Computed values

r2SCAN meta-GGA gives SrMgInAg [I4/mmm, no. 139] (remark: doubtful: it includes the strain energy of another functional's geometry) an energy of mixing from SrMg2Ag and SrIn2Ag in the P4/mmm structure of -33.59 meV/atom.